DFT results

tantalum zirconium lead oxide glass (Ta0.44Zr0.37Pb0.19O2.03) | r2SCAN (remark: a learned potential made the glass) | static k value: 22.9
amorphous Ge29Sb18Se53 | r²SCAN with HSE06's shift (remark: a learned potential made the glass) | n (λ = 1550 nm): 3.313
Se-Ge glass (17 at.% Ge, balance Se) | r²SCAN+D3 (remark: a learned potential made the glass) | calculated E_g (without band tails): 1.70 eV
Se-Te-Sb-Ge glass (20 at.% Te, 17 at.% Sb and 5 at.% Ge, balance Se) | r2SCAN (remark: a learned potential made the glass) | static k value: 22.5
amorphous Ti84Ba16 oxide | r2SCAN (remark: a learned potential made the glass) | static k value: 24.7
(Hf0.65Ti0.35)O2 glass | r2SCAN (remark: a learned potential made the glass) | static k value: 25.7
silicon boron magnesium oxide glass (Si0.52B0.37Mg0.11O1.705) | r²SCAN+rVV10 (remark: a learned potential made the glass) | density: 2.116 g/cm³ | Young's modulus (Y): 47.8 GPa | mean cation coordination number: 3.70 | mean bond length: 1.598 Å | energy of formation: -2.80 eV/atom
amorphous Si82Ti18 oxide | r2SCAN (remark: a learned potential made the glass) | static k value: 4.92
As-Te-Se glass (34 at.% Te and 26 at.% Se, balance As) | r²SCAN with HSE06's shift (remark: a learned potential made the glass; this method failed a lab check: Tauc gap, between like materials) | calculated optical band gap (Tauc): 0.929 eV
lanthanum lead oxide glass (La0.5Pb0.5O1.25) | r2SCAN (remark: a learned potential made the glass) | static k value: 20.2
Se-As-Te glass (14 at.% As and 13 at.% Te, balance Se) | r2SCAN (remark: a learned potential made the glass) | static k value: 12.5
amorphous Si26Te74 | r²SCAN with HSE06's shift (remark: a learned potential made the glass) | n (λ = 1550 nm): 3.338
B0.589N0.411:H glass (27 at.% H, mass density 2.656 g cm⁻³) | r2SCAN (remark: a learned potential made the glass) | static k value: 9.30
Te-Ge-Se-Si glass (28 at.% Ge, 26 at.% Se and 17 at.% Si, balance Te) | r²SCAN+rVV10 (remark: a learned potential made the glass) | density: 4.529 g/cm³ | Young's modulus (Y): 23.3 GPa | CN_avg: 2.87 | mean bond length: 2.514 Å | energy of formation: -0.0897 eV/atom
amorphous Nb35Al7Te58 oxide | r²SCAN with HSE06's shift (remark: a learned potential made the glass) | calculated optical band gap (Tauc): 3.63 eV | n (λ = 633 nm): 2.144
zirconium aluminum oxide glass (Zr0.67Al0.33O1.835) | r²SCAN with HSE06's shift (remark: a learned potential made the glass) | calculated optical band gap (Tauc): 5.29 eV | n (λ = 633 nm): 2.046
Si27.4B8.7O56.3N7.7 glass | r²SCAN+rVV10 (remark: a learned potential made the glass) | density: 2.182 g/cm³ | Young's modulus (Y): 68.6 GPa | mean cation coordination number: 3.74 | mean bond length: 1.591 Å | energy of formation: -2.59 eV/atom
(B0.7Al0.3)2O3 glass | r²SCAN+rVV10 (remark: a learned potential made the glass) | density: 2.195 g/cm³ | Young's modulus (Y): 45.9 GPa | mean cation coordination number: 3.47 | mean bond length: 1.531 Å | energy of formation: -2.70 eV/atom
Al20.8Hf17.7O51N10.4 glass | r²SCAN+rVV10 (remark: a learned potential made the glass) | density: 6.597 g/cm³ | Young's modulus (Y): 160 GPa | mean cation coordination number: 5.19 | mean bond length: 1.979 Å | energy of formation: -3.09 eV/atom
Sb-S glass (49 at.% S, balance Sb) | r²SCAN+rVV10 (remark: a learned potential made the glass) | density: 4.539 g/cm³ | Young's modulus (Y): 22.0 GPa | CN_avg: 2.58 | mean bond length: 2.591 Å | energy of formation: -0.132 eV/atom
a-InMgSnOx (In:Mg:Sn = 73:17:10) | r²SCAN+rVV10 (remark: a learned potential made the glass) | density: 6.398 g/cm³ | Young's modulus (Y): 115 GPa | mean cation coordination number: 5.54 | mean bond length: 2.133 Å | energy of formation: -1.93 eV/atom
Hf-Sr-Al-O glass (cation ratio Hf:Sr:Al = 79:12:9) | r²SCAN with HSE06's shift (remark: a learned potential made the glass) | calculated optical band gap (Tauc): 5.54 eV | n (λ = 633 nm): 2.016
amorphous Ge85Ta15 oxide | r2SCAN (remark: a learned potential made the glass) | static k value: 7.25
silicon sodium titanium oxide glass (Si0.62Na0.31Ti0.07O1.535) | r²SCAN with HSE06's shift (remark: a learned potential made the glass) | calculated optical band gap (Tauc): 4.75 eV | n (λ = 633 nm): 1.541